Relaxed structures from a DFT study of Si on Ga's site at the Ga core of the 30° Shockley partial in GaP (F-43m)

They can include metastable forms and reference structures, such as a clean host or a free molecule. Learned potentials proposed many of the starting structures, and made any amorphous part.

The defect in the perfect supercell (Ga287P288Si, charge +1), relaxed in r2SCAN:
576
Lattice="20.0321 -18.8864 0 20.0321 18.8864 0 0 0 15.4207" pbc="T T T"
P 20.034 -16.525 0
Ga 22.261 -15.738 0
P 15.581 -13.38 -0.001
P 22.261 -13.377 0
Ga 17.807 -12.592 0
Ga 24.486 -12.59 0
P 11.129 -10.232 0
P 17.808 -10.232 0
P 24.488 -10.228 -0.001
Ga 13.355 -9.444 0
Ga 20.033 -9.443 0
Ga 26.712 -9.443 0.002
P 13.356 -7.084 0
P 20.035 -7.083 0
Ga 8.904 -6.297 0
Ga 15.581 -6.297 0
Ga 22.259 -6.294 0
Ga 28.947 -6.278 0.02
P 8.904 -3.936 0
P 15.58 -3.936 0
P 22.256 -3.934 0
P 28.926 -3.928 0.001
P 35.618 -3.928 0.007
Ga 11.13 -3.15 0
Ga 31.148 -3.163 0.019
Ga 4.455 -3.148 0
Ga 17.805 -3.148 0
Ga 24.478 -3.144 0.001
P 4.453 -0.787 0
P 11.129 -0.788 0
P 17.805 -0.786 0
P 24.481 -0.785 0
P 37.839 -0.785 0.001
Ga 0.004 0.002 0
Ga 6.679 -0.001 0
Ga 13.355 -0.003 0
Ga 20.03 0.001 0
Ga 26.704 0.004 0.001
Ga 33.388 -0.001 0.002
P 6.678 2.361 0
P 13.354 2.36 0.001
P 20.031 2.362 0
P 26.708 2.362 0
P 33.387 2.357 -0.001
Ga 8.903 3.144 0
Ga 15.58 3.145 0.001
Ga 22.256 3.149 0
Ga 28.934 3.146 0
Ga 35.614 3.146 0
P 8.902 5.508 0.001
P 15.58 5.509 0.001
P 22.257 5.509 0
P 28.936 5.506 0
Ga 11.128 6.282 0.001
Ga 17.808 6.293 0
Ga 24.483 6.296 0
Ga 31.161 6.295 0
P 11.125 8.65 0.007
P 17.808 8.656 0.001
P 24.483 8.656 0
Ga 20.035 9.443 0
Ga 26.71 9.442 0
P 20.032 11.804 0.001
P 26.709 11.803 0
Ga 22.261 12.592 0.001
P 22.259 14.952 0
Ga 17.82 15.745 0.001
Ga 18.922 -15.737 1.928
P 18.921 -13.378 1.927
P 25.596 -13.379 1.928
Ga 14.469 -12.592 1.927
Ga 21.147 -12.591 1.927
P 14.469 -10.232 1.927
P 21.148 -10.23 1.927
P 27.82 -10.232 1.929
Ga 10.017 -9.444 1.928
Ga 16.695 -9.444 1.927
Ga 23.373 -9.443 1.927
P 10.016 -7.084 1.928
P 16.695 -7.084 1.927
P 23.38 -7.082 1.923
P 30.044 -7.087 1.935
Ga 12.243 -6.297 1.928
Ga 18.92 -6.295 1.927
Ga 25.605 -6.293 1.924
Ga 32.25 -6.278 1.931
P 5.565 -3.935 1.928
P 12.242 -3.936 1.928
P 18.919 -3.934 1.928
P 25.595 -3.934 1.927
P 32.277 -3.928 1.935
Ga 7.792 -3.149 1.928
Ga 14.468 -3.149 1.928
Ga 21.142 -3.147 1.928
Ga 27.813 -3.141 1.936
Ga 34.505 -3.138 1.935
P 1.113 -0.787 1.927
P 7.791 -0.788 1.927
P 14.467 -0.788 1.928
P 21.143 -0.786 1.928
P 27.821 -0.785 1.927
P 34.501 -0.783 1.929
Ga 3.341 0 1.927
Ga 10.017 -0.002 1.928
Ga 16.692 0 1.928
Ga 23.367 0.002 1.928
Ga 30.049 -0.008 1.924
Ga 36.73 0.004 1.929
P 3.339 2.36 1.927
P 10.016 2.36 1.927
P 16.692 2.362 1.929
P 23.369 2.362 1.928
P 30.051 2.352 1.923
P 36.727 2.362 1.928
Ga 5.565 3.146 1.928
Ga 12.242 3.144 1.928
Ga 18.918 3.147 1.928
Ga 25.594 3.15 1.928
Ga 32.275 3.147 1.927
P 12.241 5.508 1.929
P 18.918 5.51 1.929
P 25.596 5.509 1.928
P 32.275 5.506 1.927
Ga 7.789 6.291 1.929
Ga 14.462 6.302 1.921
Ga 21.145 6.296 1.928
Ga 27.822 6.294 1.927
P 14.46 8.675 1.918
P 21.144 8.657 1.928
P 27.822 8.655 1.928
Ga 10.01 9.436 1.936
Ga 16.693 9.444 1.924
Ga 23.371 9.443 1.928
P 16.673 11.806 1.918
P 23.369 11.804 1.929
Ga 18.911 12.594 1.921
Ga 25.597 12.59 1.928
P 18.919 14.953 1.929
Ga 21.149 15.74 1.928
P 13.352 11.806 3.843
P 20.033 -16.525 3.855
Ga 22.26 -15.739 3.855
P 15.582 -13.378 3.855
P 22.259 -13.378 3.855
Ga 17.808 -12.591 3.855
Ga 24.483 -12.592 3.855
P 11.13 -10.232 3.855
P 17.808 -10.23 3.855
P 24.483 -10.231 3.855
Ga 13.356 -9.445 3.855
Ga 20.034 -9.443 3.854
Ga 26.706 -9.445 3.857
P 13.357 -7.084 3.855
P 20.037 -7.082 3.853
P 26.709 -7.083 3.856
Ga 8.903 -6.297 3.856
Ga 15.582 -6.297 3.855
Ga 22.262 -6.295 3.853
Ga 28.927 -6.291 3.864
P 8.904 -3.936 3.855
P 15.581 -3.936 3.855
P 22.257 -3.934 3.855
P 28.933 -3.933 3.857
P 35.614 -3.932 3.857
Ga 4.453 -3.148 3.855
Ga 11.13 -3.15 3.855
Ga 17.805 -3.147 3.856
Ga 24.48 -3.145 3.856
Ga 31.154 -3.141 3.864
P 4.452 -0.788 3.855
P 11.129 -0.788 3.855
P 17.805 -0.785 3.856
P 24.483 -0.786 3.855
P 31.162 -0.785 3.856
P 37.84 -0.785 3.856
Ga 0.003 0.002 3.855
Ga 6.678 -0.002 3.855
Ga 13.354 -0.002 3.855
Ga 20.03 0.001 3.856
Ga 26.706 0.004 3.856
Ga 33.388 0.005 3.857
P 6.677 2.36 3.855
P 13.354 2.361 3.855
P 20.03 2.362 3.856
P 26.709 2.362 3.855
P 33.388 2.362 3.855
Ga 8.903 3.144 3.855
Ga 22.256 3.149 3.856
Ga 28.936 3.144 3.853
Ga 35.615 3.15 3.855
Ga 15.577 3.152 3.853
P 8.902 5.507 3.856
P 15.575 5.518 3.852
P 22.256 5.51 3.856
P 28.937 5.505 3.853
Ga 11.126 6.291 3.857
Ga 17.804 6.297 3.854
Ga 24.483 6.296 3.856
Ga 31.162 6.294 3.854
P 11.128 8.654 3.857
P 17.801 8.66 3.854
P 24.482 8.657 3.856
Ga 13.349 9.444 3.855
Ga 20.03 9.445 3.854
Ga 26.71 9.442 3.856
P 20.021 11.806 3.851
P 26.708 11.803 3.856
Ga 15.578 12.596 3.855
Ga 22.253 12.592 3.853
P 22.258 14.952 3.855
Ga 17.81 15.743 3.856
Ga 18.922 -15.737 5.783
P 18.921 -13.378 5.783
P 25.596 -13.379 5.783
Ga 14.469 -12.591 5.783
Ga 21.146 -12.591 5.783
P 14.47 -10.231 5.783
P 21.146 -10.23 5.783
P 27.821 -10.232 5.783
Ga 10.017 -9.445 5.783
Ga 16.695 -9.444 5.783
Ga 23.37 -9.443 5.783
P 10.017 -7.084 5.783
P 16.697 -7.083 5.783
P 23.371 -7.083 5.783
P 30.048 -7.084 5.783
Ga 12.243 -6.297 5.783
Ga 18.923 -6.295 5.783
Ga 25.592 -6.293 5.783
Ga 32.268 -6.291 5.783
P 5.564 -3.936 5.783
P 12.242 -3.936 5.783
P 18.919 -3.935 5.783
P 25.594 -3.934 5.783
P 32.276 -3.933 5.783
Ga 7.791 -3.15 5.783
Ga 14.468 -3.149 5.783
Ga 21.143 -3.147 5.783
Ga 27.816 -3.142 5.783
Ga 34.501 -3.141 5.783
P 1.114 -0.786 5.783
P 7.79 -0.788 5.783
P 14.467 -0.787 5.783
P 21.144 -0.786 5.783
P 27.821 -0.784 5.783
P 34.501 -0.784 5.783
Ga 3.341 0 5.783
Ga 10.016 -0.003 5.783
Ga 16.691 0.004 5.783
Ga 23.369 0.001 5.783
Ga 30.045 0.004 5.783
Ga 36.728 0.004 5.783
P 3.339 2.36 5.783
P 10.016 2.359 5.783
P 16.689 2.368 5.783
P 23.37 2.362 5.783
P 30.049 2.361 5.783
P 36.727 2.362 5.783
Ga 5.565 3.146 5.783
Ga 12.241 3.145 5.783
Ga 18.916 3.15 5.783
Ga 25.595 3.149 5.783
Ga 32.275 3.15 5.783
P 12.241 5.508 5.783
P 18.915 5.512 5.783
P 25.596 5.509 5.783
P 32.275 5.508 5.783
Ga 7.788 6.292 5.783
Ga 14.464 6.297 5.783
Ga 21.142 6.297 5.783
Ga 27.824 6.292 5.783
P 14.464 8.661 5.783
P 21.14 8.659 5.783
P 27.823 8.653 5.783
Ga 10.011 9.441 5.783
Ga 16.692 9.445 5.783
Ga 23.369 9.444 5.783
P 16.688 11.806 5.783
P 23.363 11.805 5.783
Ga 18.916 12.594 5.783
Ga 25.593 12.59 5.783
P 18.919 14.953 5.783
Ga 21.147 15.74 5.783
P 20.033 -16.525 7.71
Ga 22.26 -15.739 7.71
P 15.582 -13.378 7.71
P 22.259 -13.378 7.71
Ga 17.808 -12.59 7.71
Ga 24.483 -12.592 7.71
P 11.13 -10.232 7.711
P 17.809 -10.23 7.711
P 24.483 -10.231 7.71
Ga 13.356 -9.445 7.71
Ga 20.034 -9.443 7.711
Ga 26.706 -9.445 7.708
P 13.357 -7.084 7.71
P 20.037 -7.082 7.712
P 26.709 -7.083 7.71
Ga 8.903 -6.297 7.71
Ga 15.582 -6.297 7.71
Ga 22.262 -6.295 7.713
Ga 28.927 -6.291 7.702
P 8.904 -3.936 7.71
P 15.581 -3.936 7.71
P 22.257 -3.934 7.711
P 28.933 -3.932 7.709
P 35.614 -3.932 7.708
Ga 4.453 -3.148 7.71
Ga 11.13 -3.15 7.71
Ga 17.805 -3.147 7.71
Ga 24.48 -3.145 7.71
Ga 31.154 -3.141 7.702
P 4.452 -0.788 7.71
P 11.129 -0.788 7.71
P 17.805 -0.785 7.709
P 24.483 -0.786 7.711
P 31.162 -0.785 7.71
P 37.84 -0.785 7.71
Ga 0.003 0.002 7.71
Ga 6.678 -0.002 7.71
Ga 13.355 -0.002 7.71
Ga 20.03 0.001 7.71
Ga 26.706 0.004 7.71
Ga 33.388 0.005 7.708
P 6.677 2.36 7.71
P 13.354 2.361 7.71
P 20.03 2.362 7.71
P 26.709 2.362 7.711
P 33.388 2.362 7.71
Ga 8.903 3.144 7.71
Ga 22.256 3.149 7.71
Ga 28.936 3.144 7.713
Ga 35.615 3.15 7.71
Ga 15.577 3.152 7.713
P 8.902 5.507 7.71
P 15.575 5.518 7.714
P 22.256 5.51 7.709
P 28.937 5.505 7.712
Ga 11.126 6.291 7.709
Ga 17.804 6.297 7.712
Ga 24.483 6.296 7.71
Ga 31.162 6.294 7.711
P 11.128 8.654 7.708
P 17.801 8.66 7.712
P 24.482 8.657 7.71
Ga 13.349 9.444 7.71
Ga 20.03 9.445 7.711
Ga 26.71 9.442 7.71
P 13.353 11.806 7.723
P 20.021 11.806 7.714
P 26.708 11.803 7.709
Ga 15.578 12.597 7.71
Ga 22.253 12.592 7.712
P 22.258 14.952 7.71
Ga 17.81 15.743 7.709
Ga 18.922 -15.737 9.638
P 18.921 -13.377 9.638
P 25.596 -13.379 9.638
Ga 14.469 -12.592 9.638
Ga 21.147 -12.591 9.638
P 14.469 -10.232 9.638
P 21.148 -10.229 9.639
P 27.82 -10.232 9.636
Ga 10.017 -9.444 9.638
Ga 16.695 -9.444 9.638
Ga 23.373 -9.443 9.639
P 10.016 -7.084 9.637
P 16.695 -7.083 9.638
P 23.38 -7.082 9.642
P 30.044 -7.087 9.63
Ga 12.243 -6.297 9.637
Ga 18.92 -6.295 9.638
Ga 25.605 -6.293 9.642
Ga 32.25 -6.277 9.634
P 5.565 -3.935 9.638
P 12.242 -3.936 9.638
P 18.919 -3.934 9.638
P 25.595 -3.934 9.639
P 32.277 -3.928 9.63
Ga 7.792 -3.149 9.638
Ga 14.468 -3.149 9.638
Ga 21.142 -3.147 9.638
Ga 27.813 -3.141 9.629
Ga 34.505 -3.138 9.63
P 1.113 -0.787 9.638
P 7.791 -0.788 9.638
P 14.467 -0.788 9.638
P 21.143 -0.786 9.638
P 27.821 -0.785 9.639
P 34.501 -0.783 9.636
Ga 3.341 0 9.638
Ga 10.017 -0.002 9.638
Ga 16.692 0 9.637
Ga 23.367 0.002 9.637
Ga 30.049 -0.008 9.641
Ga 36.73 0.004 9.636
P 3.339 2.36 9.638
P 10.016 2.36 9.638
P 16.692 2.362 9.637
P 23.369 2.362 9.637
P 30.051 2.353 9.642
P 36.727 2.362 9.638
Ga 5.565 3.146 9.638
Ga 12.242 3.144 9.638
Ga 18.918 3.148 9.637
Ga 25.594 3.15 9.638
Ga 32.275 3.147 9.639
P 12.241 5.508 9.637
P 18.918 5.51 9.637
P 25.596 5.509 9.638
P 32.275 5.506 9.639
Ga 7.789 6.291 9.636
Ga 14.462 6.303 9.645
Ga 21.145 6.296 9.637
Ga 27.822 6.295 9.638
P 14.46 8.676 9.648
P 21.144 8.657 9.637
P 27.822 8.655 9.638
Ga 10.01 9.436 9.63
Ga 16.693 9.444 9.641
Ga 23.371 9.444 9.637
P 16.673 11.806 9.647
P 23.369 11.804 9.637
Ga 18.911 12.594 9.644
Ga 25.597 12.59 9.637
P 18.919 14.953 9.637
Ga 21.149 15.74 9.638
Ga 28.947 -6.277 11.546
Ga 31.148 -3.163 11.546
P 20.034 -16.525 11.566
Ga 22.261 -15.738 11.566
P 15.581 -13.38 11.566
P 22.261 -13.377 11.566
Ga 17.807 -12.592 11.566
Ga 24.486 -12.59 11.566
P 11.129 -10.232 11.566
P 17.808 -10.232 11.566
P 24.488 -10.228 11.567
Ga 13.355 -9.444 11.566
Ga 20.033 -9.443 11.566
Ga 26.712 -9.443 11.564
P 13.356 -7.084 11.565
P 20.035 -7.083 11.566
P 26.729 -7.081 11.576
Ga 8.904 -6.297 11.565
Ga 15.581 -6.297 11.566
Ga 22.259 -6.294 11.566
P 8.904 -3.936 11.565
P 15.58 -3.936 11.566
P 22.256 -3.934 11.566
P 28.926 -3.928 11.565
P 35.618 -3.928 11.559
Ga 11.13 -3.15 11.565
Ga 4.455 -3.148 11.565
Ga 17.805 -3.148 11.566
Ga 24.478 -3.144 11.565
P 4.453 -0.787 11.565
P 11.129 -0.788 11.565
P 17.805 -0.786 11.565
P 24.481 -0.785 11.565
P 31.167 -0.804 11.576
P 37.839 -0.785 11.565
Ga 0.004 0.002 11.566
Ga 6.679 -0.001 11.566
Ga 13.355 -0.003 11.565
Ga 20.03 0.001 11.565
Ga 26.704 0.004 11.565
Ga 33.388 -0.001 11.563
P 6.678 2.361 11.566
P 13.355 2.36 11.565
P 20.031 2.362 11.565
P 26.708 2.362 11.566
P 33.387 2.357 11.567
Ga 8.903 3.144 11.566
Ga 15.58 3.145 11.565
Ga 22.256 3.149 11.565
Ga 28.934 3.146 11.566
Ga 35.614 3.146 11.566
P 8.902 5.508 11.565
P 15.58 5.51 11.565
P 22.257 5.509 11.565
P 28.936 5.506 11.566
Ga 11.128 6.282 11.565
Ga 17.808 6.293 11.566
Ga 24.483 6.296 11.565
Ga 31.161 6.295 11.566
P 11.125 8.65 11.559
P 17.808 8.656 11.564
P 24.483 8.656 11.565
Ga 13.342 9.428 11.586
Ga 20.036 9.443 11.565
Ga 26.71 9.442 11.565
P 13.319 11.831 11.625
P 20.032 11.804 11.564
P 26.709 11.803 11.565
Ga 15.591 12.609 11.585
Ga 22.261 12.592 11.565
P 22.259 14.952 11.565
Ga 17.82 15.745 11.565
Ga 18.918 -15.742 13.493
P 18.919 -13.381 13.493
P 25.604 -13.37 13.493
Ga 14.469 -12.592 13.493
Ga 21.145 -12.593 13.493
P 14.469 -10.232 13.493
P 21.147 -10.231 13.493
P 27.836 -10.212 13.493
Ga 10.017 -9.444 13.493
Ga 16.694 -9.444 13.493
Ga 23.371 -9.443 13.493
P 10.016 -7.084 13.493
P 16.695 -7.083 13.493
P 23.375 -7.082 13.493
P 30.119 -7.057 13.493
Ga 12.242 -6.297 13.493
Ga 18.92 -6.295 13.493
Ga 25.597 -6.291 13.493
Si 32.273 -6.294 13.493
P 32.274 -4.008 13.493
P 5.565 -3.936 13.493
P 12.242 -3.936 13.493
P 18.918 -3.934 13.493
P 25.593 -3.933 13.493
Ga 34.523 -3.163 13.493
Ga 7.792 -3.149 13.493
Ga 14.468 -3.149 13.493
Ga 21.142 -3.146 13.493
Ga 27.81 -3.139 13.493
P 1.116 -0.785 13.493
P 7.791 -0.788 13.493
P 14.467 -0.788 13.493
P 21.143 -0.786 13.493
P 27.819 -0.783 13.493
P 34.488 -0.804 13.493
Ga 3.343 0.002 13.493
Ga 10.017 -0.003 13.493
Ga 16.692 -0.001 13.493
Ga 23.367 0.002 13.493
Ga 30.044 -0.002 13.493
Ga 36.723 -0.009 13.493
P 3.343 2.364 13.493
P 10.016 2.359 13.493
P 16.692 2.362 13.493
P 23.369 2.362 13.493
P 30.049 2.357 13.493
P 36.722 2.353 13.493
Ga 12.242 3.141 13.493
Ga 18.918 3.147 13.493
Ga 25.594 3.15 13.493
Ga 32.274 3.147 13.493
Ga 5.569 3.151 13.493
P 12.242 5.505 13.493
P 18.919 5.509 13.493
P 25.596 5.509 13.493
P 32.274 5.506 13.493
Ga 7.799 6.302 13.493
Ga 14.468 6.283 13.493
Ga 21.146 6.295 13.493
Ga 27.822 6.294 13.493
P 14.474 8.651 13.493
P 21.145 8.656 13.493
P 27.822 8.655 13.493
Ga 10.039 9.428 13.493
Ga 16.703 9.437 13.493
Ga 23.372 9.443 13.493
P 16.702 11.8 13.493
P 23.37 11.804 13.493
Ga 18.933 12.595 13.493
Ga 25.598 12.59 13.493
P 18.923 14.954 13.493
Ga 21.152 15.742 13.493
P 26.729 -7.082 15.411
P 31.167 -0.805 15.41
Ga 13.342 9.428 15.401
P 13.319 11.83 15.362
Ga 15.591 12.609 15.4
